Simulation summary

Q: What does r2SCAN+SOC give for Y2Al3Si2 in C2/m?
A: The electronic DOS in a window of about ±0.2 eV centered on the Fermi energy is 0.278 states/eV per atom.

Task: estimate the HSE result for the (10-10) surface of Mg3PdAl3Ge2 in P-62m (11.7 Å film).
Answer: electronic DOS in a window of about ±0.2 eV centered on the Fermi energy 0.209 states/eV per atom